Calculated properties

Compound & Space group & System & Functional & Remark & Result \\
\hline
a-In-Ga-O (cation ratio In:Ga = 3:1) & - & O atom (bonded to 3 In and 1 Ga at 2.07 to 2.21 Å), defect-free, quenched sample 7 & r²SCAN with semicore states & such values missed their lab check; a learned potential made the glass & quadrupole coupling C_Q of ¹⁷O 2.22 MHz \\
CuAu-I ordered InGaAs2 & P-4m2 & Si on In's site next to Zn on Ga's site, In and Ga in alternate (001) planes (the real alloy is mostly random), charge 0, C1 symmetry & RPBE at r²SCAN's lattice & - & mean distance from Si to 4 As neighbours (for the defect's Si, 64-site cell, one k-point) 2.413 Å \\
In-adatom-stabilized clean InN(0001)-(2×2) surface & - & reaction Ga(C2H5)3(g) → Ga(C2H5)2* + C2H5* (dissociative adsorption; Ga(C2H5)2 goes to the In adatom and C2H5 to the In rest atom) at an adatom and the nearest rest atom (bare In and bare In), 1.30 nm² cell & RPBE//r²SCAN+rVV10 & r2SCAN+rVV10 missed its lab check on barriers; a barrierless path may exist; a lower path may exist; its electronic state is in doubt & transition-state energy (relative to the separated reactants) 0.52 eV \\
HCN on Al/Cu-terminated η2-CuAl(001) (axis setting b < c < a) & - & - & detailed balance with unit sticking on r²SCAN+rVV10//rev-vdW-DF2 & the same calculation in rev-vdW-DF2 missed its lab check on binding energies & log10 of the desorption rate constant in s⁻¹ (200 °C) 2.6; log10 of the desorption rate constant in s⁻¹ (300 °C) 5.0; log10 of the desorption rate constant in s⁻¹ (400 °C) 6.7 \\
RuCp2 adsorbed on AlN(10-10), with one NH2 on each top Al and one H on each top N & - & coverage 1.08 per nm², intact & rev-vdW-DF2//r²SCAN+rVV10 & not checked against measurements & adsorption energy (negative if bound) -0.48 eV \\
BP:Si (F-43m, N_Si = 6.7×10²⁰ cm⁻³, 1.56% of B sites) & - & periodic array of neutral dopants, at the undoped r2SCAN lattice, no spin-orbit coupling & LAK on r²SCAN geometries & the same calculation in HSE06 missed its lab check & calculated change in the band gap (undoped host with as many electrons in jellium) -0.005 eV; optical effective mass (undoped host with as many electrons in jellium) 0.378 m_e; unscreened plasma energy (undoped host with as many electrons in jellium) 1.56 eV \\
interstitial Au atom in fluorinated silicate glass (SiOF) containing 7% F & - & charge +1, Fermi level at mid-gap, mean over cells' lowest sites & r²SCAN+rVV10 on r²SCAN geometries & not checked against measurements; the glass is a bond-switching model & solution energy (against bulk Au) 3.08 eV; solution energy (against a free Au atom) -0.74 eV \\
Ge at the (11-24)[1-100] symmetric tilt grain boundary in hcp Ru & - & one solute atom per 0.65 nm² & r²SCAN & only its sign was checked against measurements; the host has moments that may be an artifact & Rice-Wang change in the work of separation per solute atom (negative if embrittling) (solute at its most stable site on either fracture surface) -1.57 eV; change in the work of separation per area (solute at its most stable site on either fracture surface) -0.39 J/m² \\
trigonal V₂N (divanadium nitride) & P-31m & vacancy-assisted Hf migration, on V's site, paired with a vacancy of V & RPBE on r²SCAN geometries & not checked against measurements & solute-vacancy binding energy (positive if they attract) 0.22 eV \\
clean Si(100)-p(2×2) buckled-dimer surface after addition of 0.8 HBr per nm² & - & recoil ejection of SiH from the surface, kick along the outward normal to the group SiH as a whole, which has 3 Si-Si bonds to the surface and whose Si lies 2.02 Å below the highest atom, 1.18 nm² cell at 0 K, one trajectory after a recoil of 8.174 eV & r²SCAN molecular dynamics & - & magnetic moment within the SiH's atomic spheres (at 7.47 fs) 0.00 μB; magnetic moment within the SiH's atomic spheres (at 15.62 fs) 0.00 μB; magnetic moment within the SiH's atomic spheres (at 26.1 fs) 0.00 μB; magnetic moment within the SiH's atomic spheres (at 39.28 fs) 0.29 μB; magnetic moment within the SiH's atomic spheres (at 56.06 fs) 0.24 μB; magnetic moment within the SiH's atomic spheres (at 76.09 fs) 0.24 μB \\
cubic diamond (carbon) & - & substitutional Cr atom, charge -1, 1 unpaired electron, no free-carrier scattering & HSE06 (partly with r²SCAN force constants) + T-matrix and Boltzmann transport & the same calculation in r2SCAN missed its lab check on dopants that give free carriers; leaves out scattering by the defect's spin or reorientation; rough, as it's largely extrapolated to long waves; rough, as its electronic state depends on the k-points & lattice thermal conductivity at 300 K (1e21 defects/cm³) 206 W/(m K) \\
reaction SiHCl3* → SiHCl2* + Cl* on Si-terminated C54-TiSi2(111) precovered with 3.9 (Cp) per nm² & - & 1.82 nm² cell & optB88-vdW//rev-vdW-DF2 & the same calculation in rev-vdW-DF2 missed its lab check on clean surfaces' barriers; the layer has a lower arrangement that the search missed & activation barrier from the adsorbed reactant 1.99 eV; energy of the transition state relative to the gas-phase reactant 1.45 eV \\
amorphous In-Ga-Zn oxide (In:Ga:Zn = 3:1:1) & - & O atom (neighbours Ga at 1.84 Å (which has 4 O), In at 2.17 Å (6 O), In at 2.19 Å (6 O)), defect-free, quenched sample 8 & HSE06 ΔSCF on r²SCAN geometries & not checked against measurements; a learned potential made the glass & core-level O 1s binding-energy shift (relative to its element's mean in the defect-free film) 0.26 eV \\
Hf₀.₇₅Zr₀.₂₅O₂:Ge (Pca2₁, Ge on 6.25% of cation sites) & - & stress-free, one quasi-random Hf23Zr7Ge2O64 cell & r²SCAN & not checked against measurements & mean optical permittivity 4.73 \\
loss of one Cl atom from adsorbed Al(CH₃)Cl₂ to the surface, forming Al(CH₃)Cl* and Cl*, on Al-terminated Ni₂Al₃(10-11) & - & - & r²SCAN+rVV10//rev-vdW-DF2 & the same calculation in rev-vdW-DF2 missed its lab check & activation barrier from the adsorbed reactant 0.45 eV; energy of the transition state relative to the gas-phase reactant -2.02 eV \\
wurtzite gallium(III) nitride & - & Fe–H complex (Fe_Ga–Hᵢ), net spin 5 μB at charge +1 and 4 μB at charge 0, in a metastable form at charge 0 & DD-r²SCAN & - & transition level above valence band (+1/0) 1.81 eV; transition level below conduction band (+1/0) 1.88 eV \\
interstitial Ca impurity in a-Si:H with hydrogen concentration of 10 at.% & - & Fermi level at mid-gap & r²SCAN & not checked against measurements; a learned potential made the glass; no lower charge was tried & most stable charge state 0.00 e \\
a-In-Zn-O (cation ratio In:Zn = 1:3) & - & O atom (bonded to 2 In and 2 Zn; 3.73 Å from the defect) at interstitial H (charge -1; as H on metal; nearest metals Zn at 1.6 Å, Zn at 2.4 Å, Zn at 2.4 Å, Zn at 2.7 Å and Zn at 3.2 Å) & r²SCAN & not checked against measurements; a learned potential made the glass; usually not the lowest form at this charge; includes a lasting rearrangement of the glass; without the cell's charged background, about 0.2 eV higher per unit of positive charge; with the core hole its sign may differ & initial-state O 1s binding-energy shift (relative to its element's mean in the defect-free film) 0.04 eV; initial-state O 1s binding-energy shift (relative to the same atom without the defect) 0.03 eV \\
AlHF₂ adsorbed on the Al/Ru-terminated RuAl(110) surface & - & - & detailed balance with unit sticking on rev-vdW-DF2 & this method missed its lab check on binding energies & log10 of the desorption rate constant in s⁻¹ (200 °C) -11.2; log10 of the desorption rate constant in s⁻¹ (300 °C) -6.4; log10 of the desorption rate constant in s⁻¹ (400 °C) -3.0 \\
cubic InP (indium(III) phosphide) & F-43m & missing indium atom at the phosphorus-terminated core of the 90° Shockley partial, Burgers vector 1/6⟨112⟩, line along ⟨110⟩, glide plane (111), core structure: glide set, with the double-period reconstruction, one defect per 16.7 Å of line & dielectric-dependent r²SCAN hybrid on r²SCAN geometries & the same calculation in r2SCAN missed its lab check in Si; includes the potential of a charged line, which depends on the cell; a neighbour fills the vacancy at the core or in the bulk & binding energy to the dislocation (positive if they attract, Fermi level at mid-gap, charge -1 at the core and +1 in the bulk) 1.59 eV \\
hydroxylated h-La₂O₃(0001) (10.0 OH nm⁻²) & - & band of the bend of OH bonded to three La (mixed with the bend of OH bonded to Hf and two La; the 2nd highest in wavenumber of 4 such; 2 modes per cell) at the reacting site before the step O-H* + O-HfCl3* → (O)2HfCl2* + HCl (earlier: HfCl4 binds at O-H and loses Cl as HCl), 1.2 nm² cell & rev-vdW-DF2 & such values missed their lab check in r2SCAN+rVV10; one of several forms of this termination & harmonic wavenumber (intensity-weighted mean) 620 cm-1 \\
alpha-cristobalite SiO₂ (101) surface carrying 4.9 × 10¹⁴ single silanols/cm² & - & loss peak (mostly the O-H stretch of weakly hydrogen-bonded OH bonded to Si) in the infrared difference spectrum (after less before, reacting groups only, field normal to the surface, 20 cm-1 line width) of the step O-SiMe3* + ZrCp(NMe2)3 → O-Zr(C5H5)(NMe2)2* + SiMe3(NMe2) (earlier: SiMe3(NMe2) binds at O-H and loses NMe2 as HNMe2), 1.6 nm² cell & r²SCAN+rVV10 & such values missed their lab check in r2SCAN+rVV10; the product may have lower forms & harmonic wavenumber 3695 cm-1 \\
hydroxylated monoclinic ZrO2(-111), with 4.5 bridging OH per nm² & - & Zr atom (in Br3Zr; bonded to 3 Br, and to 3 O of the surface) of the adsorbed product of the step O-H* + ZrBr4 → O-ZrBr3* + HBr, coverage 0.75 per nm² & HSE06 ΔSCF on r²SCAN+rVV10 geometries & not checked against measurements; the product may have lower forms; less sure for a transition metal in a compound & core-level Zr 3d5/2 binding-energy shift (relative to Zr bonded to 4 Br in gaseous ZrBr4) -2.31 eV \\
aqueous-phase reaction of HF plus H₃O⁺ with the zirconium silicate model cluster ZrF₃–OSi(OH)₃ that breaks the Zr–O bond & - & 3 further explicit waters, etchant at 1 mol/L, its parts already together, a path on which the metal first binds the new group & r²SCAN-D4/SMD//B3LYP-D4 & this method missed its lab check; in ωB97M-V/SMD it lies below a neighboring minimum, so is no barrier from that side; includes the metal's uptake of water; the metal may hold too few waters; forms with a further bridge, which can be much lower, were left out & Gibbs energy of the second transition state relative to the separated reactants (H transfer, 25 °C) -24.8 kJ/mol \\